Computed values

When CaScCu2Pb2 (space group P-3m1) (+1% biaxial strain in the (0001) plane) is calculated with HSE06 hybrid DFT, the D(E) averaged from about 0.2 eV below to about 0.2 eV above EF is 0.339 states/eV per atom and the direction-averaged in-plane stress σip (positive for tension) is 1.498 GPa.
When In3AlSb2As2 (space group C2) (at 1 GPa) is calculated with r2SCAN meta-GGA, the calculated minimum direct energy gap is 0.607 eV.
When In₃BN₂P₂ (space group P4̄m2, tetragonal) (-0.75% (001) biaxial strain) is calculated with PET-OMAD-S (machine-learned potential), the energy relative to the unstrained structure is 0.936 meV atom⁻¹ and the direction-averaged in-plane stress σip (positive for tension) is -1.190 GPa.
When Ba2Ag2SeTeCl2 (space group P4mm) is calculated with HISS+SOC, the lowest q = 0 optical phonon frequency ν_opt (minus sign if imaginary) is 31.75 cm-1.
When In₄SnSb (space group P4/mmm, tetragonal) is calculated with PET-OMat-S (machine-learned potential), the E_f is 0.0 eV per atom.
When ordered TlAuSe₀.₅Te₀.₂₅S₀.₂₅ (space group Imm2, orthorhombic) is calculated with HSE06 hybrid DFT, the calculated minimum direct energy gap is 1.060 eV.
When ordered W₀.₅Mo₀.₅N (space group Amm2, orthorhombic) is calculated with r2SCAN meta-GGA, the volume per atom is 10 Å^3/atom.
We ran DFT-LDA on CuGeAsSe (space group R3m, rhombohedral) and found that its E_f is -0.1 eV per atom.